Calculated properties

An Ag interstitial defect in monoclinic hafnium oxide (P2₁/c) (charge +2, spin 1/2, about Ci symmetry, nucleus: O with 1 Ag at 2.07 Å and 3 Hf at 2.17 to 2.20 Å, 2.07 Å from the atom with the most spin, mean of 2 alike) was studied in hybrid DFT (HSE06), where its net p spin on the atom (in its PAW sphere) equals 0.129 electrons. A C atom (bonded to 3 H and C; one of 3 alike) of intact adsorbed AsH2(tBu) on bare (111)-oriented copper surface (1.14 nm⁻² coverage) was studied in RPBE ΔSCF on r²SCAN+rVV10 geometries (remark: not checked against measurements; the hole is probably overscreened in this small cell), where its core-level C 1s binding-energy shift (relative to C bonded to 3 H and C in gaseous AsH2(tBu), after adding the adsorbate-free surface's work function) equals -0.91 eV. Within transition-state theory with Eckart tunneling on r²SCAN-D4//ωB97X-D3(BJ), the gas-phase conversion of GeH(OH)₃ to Ge(OH)₄ via protonolysis by H₂O with release of H₂ (remark: the same calculation in ωB97M-V missed its lab check on rates) is found to have a log10 of the rate constant in cm³ molecule⁻¹ s⁻¹ (100 °C, high-pressure limit) of -32.0, a log10 of the rate constant in cm³ molecule⁻¹ s⁻¹ (200 °C, high-pressure limit) of -28.4, a log10 of the rate constant in cm³ molecule⁻¹ s⁻¹ (300 °C, high-pressure limit) of -26.0 and a log10 of the rate constant in cm³ molecule⁻¹ s⁻¹ (400 °C, high-pressure limit) of -24.2. Within HSE06 on r²SCAN geometries, an O atom (bonded to 2 In and 2 Zn; 2.09 Å from the defect) at interstitial H (charge -1; as a hydroxyl; nearest metals Ga at 2.2 Å, Zn at 2.3 Å, In at 2.4 Å, In at 3.0 Å and In at 3.0 Å) in amorphous indium gallium zinc oxide with an atomic ratio of In:Ga:Zn = 2:1:1 (remark: such values missed their lab check; a learned potential made the glass; it may ionize in a larger cell; metals trap two of the electrons, and in HSE06 such forms are almost never as stable as charge +1; the sign means little, as η is near 1) is found to have a quadrupole coupling C_Q of ¹⁷O of 2.55 MHz. An In atom (bonded to 6 O; 3.47 Å from the defect) at an O vacancy holding one H (charge -1; as H on metal; the missing O was bonded to 1 In and 3 Ga; nearest metals Ga at 1.4 Å, Ga at 2.0 Å, Ga at 2.3 Å, In at 3.1 Å and Ga at 3.3 Å) in In-Ga-O in the amorphous phase (In:Ga at. ratio 1:2) was studied in DFT (r2SCAN) (remark: not checked against measurements; a learned potential made the glass; metals trap two of the electrons, and in HSE06 such forms are almost never as stable as charge +1; without the cell's charged background, about 0.2 eV higher per unit of positive charge; with the core hole its sign may differ), where its initial-state In 1s binding-energy shift (relative to its element's mean in the defect-free film) equals -0.03 eV and its initial-state In 1s binding-energy shift (relative to the same atom without the defect) equals 0.20 eV. A Mg–Al defect pair (Mg_Si–Al_Si) in β-silicon nitride (charge 0, spin 1/2, about C1 symmetry, nucleus: Mg with 4 N at 1.91 to 2.05 Å, part of the defect, 2.05 Å from the atom with the most spin) was studied in PBEsol on HSE06 geometries, where its quadrupole coupling eQVzz/h of ²⁵Mg equals -15.2 MHz and its net spin on the atom (in its Voronoi cell) equals -0.002 electrons. Within r²SCAN+rVV10//rev-vdW-DF2, the surface reaction SiH₃CH₃* → SiH₂CH₃* + H* over MnP-structured RhSi(011), Si-terminated, axes b < a < c, with a preadsorbed Cl density of 8.8 per nm² (periodic surface cell of 1.58 square nanometres) (remark: the same calculation in rev-vdW-DF2 missed its lab check on clean surfaces' barriers; it binds differently on the clean surface) is found to have an energy of the transition state less that on the clean surface, both relative to the gas of 0.10 eV. Within r²SCAN with semicore states, an O atom (bonded to 2 Ga and 2 Zn at 1.94 to 2.05 Å) in Ga-Zn-O in the amorphous phase (Ga:Zn at. ratio 1:2) (no defects, quench #5) (remark: such values missed their lab check; a learned potential made the glass) is found to have a quadrupole coupling C_Q of ¹⁷O of 3.01 MHz. Sc incorporated on the Ti sublattice in cubic RuTi (Pm3̄m) (chemical potentials bounded by the elemental phases or spontaneous vacancy formation, competing compounds not considered) was studied in DFT (r2SCAN) (remark: not checked against measurements), where its solution energy (Ru-rich, Sc from bulk Sc) equals -1.40 eV and its solution energy (Ti-rich, Sc from bulk Sc) equals 0.30 eV. the pre-reaction complex of the gas-phase ligand exchange Ta(CH₃)₃Cl₂ + Zn(C₂H₅)₂ → Ta(C₂H₅)(CH₃)₂Cl₂ + Zn(C₂H₅)(CH₃) (spin multiplicity 1) was studied in ωB97X-D3(BJ), where its Zn-C distance (bond that the reaction forms) equals 3.26 Å and its Zn-C Mayer bond order (bond that the reaction forms) equals 0.04. Within r²SCAN+rVV10, the band of the antisymmetric deformation of CH3 bonded to Si (6 modes per cell) at the reacting site before the step O-SiMe3* + HfCl4 → O-HfCl3* + SiMe3Cl (earlier: SiMe3(NMe2) binds at O-H and loses NMe2 as HNMe2) on α-cristobalite SiO2(101) with 4.9 single silanols per nm² (1.6 nm² cell) (remark: not checked against measurements) is found to have an infrared intensity (per cell, field normal to the surface) of 9.4 km/mol. Zn incorporated on the Ge sublattice in rutile germanium dioxide (P4₂/mnm) (charge -1, spin 1/2, about D2h symmetry, nucleus: Zn with 6 O at 1.95 to 2.02 Å, part of the defect and with the most spin) was studied in DD-PBE0 on HSE06 geometries, where its quadrupole coupling eQVzz/h of ⁶⁷Zn equals -41.5 MHz and its net spin on the atom (in its Voronoi cell) equals 0.190 electrons. Within rev-vdW-DF2, Ru(dmpd)2 adsorbed on Ru(0001) precovered with 0.6 dmpd per nm² (1.59 nm² cell, dmpd: 2,4-dimethylpentadienyl) is found to have a shortest bond from adsorbate C to surface Ru of 2.16 Å, a shortest bond from adsorbate H to surface Ru of 2.01 Å, a longest Ru-C bond length within the adsorbate of 2.36 Å, a longest C-C bond length within the adsorbate of 1.52 Å and a longest C-H bond length within the adsorbate of 1.16 Å. (Ca, Hf) co-doped layered hexagonal AlN with 16.7% Ca and 16.7% Hf on the cation sites, layers held flat (pinned to the wurtzite polymorph's (0001) surface mesh, biaxial in-plane strain of -2%, cation disorder from a single Al₃₂Ca₈Hf₈N₄₈ SQS) was studied in r²SCAN+rVV10, where its effective coordination number of Al equals 3.4, its mean bond length of Al equals 1.823 Å, its effective coordination number of Ca equals 4.2, its mean bond length of Ca equals 2.203 Å, its effective coordination number of Hf equals 4.1 and its mean bond length of Hf equals 2.033 Å. Within HSE06 ΔSCF on r²SCAN geometries, an O–In defect pair (O_N–In_Ga) in wurtzite gallium nitride (charge +1, atom: N with 3 Ga at 1.93 to 1.94 Å and 1 In at 2.09 Å, 2.1 Å from the defect) (remark: such values missed their lab check) is found to have a core-level N 1s binding-energy shift (relative to the perfect crystal) of 0.34 eV. the reaction SiH₃N(CH₃)₂* → N(CH₃)₂* + SiH₃* on Ni/Si-terminated NiSi(111) precovered with 2.6 PF₃ per nm² (periodic surface cell of 1.16 square nanometres) was studied in r²SCAN+rVV10//rev-vdW-DF2 (remark: the same calculation in rev-vdW-DF2 missed its lab check on clean surfaces' barriers; the layer rearranges into a higher form than its reference, and a lower one may exist; an adsorbed state may be short-lived; the saddle has no imaginary mode on a rigid slab), where its activation barrier from the adsorbed reactant equals 0.27 eV.